DFT results

We ran PBEsol on NbTaK2O6 [P4/mmm] and found that its energy per atom referenced to the P4mm structure is 1.28 meV atom⁻¹.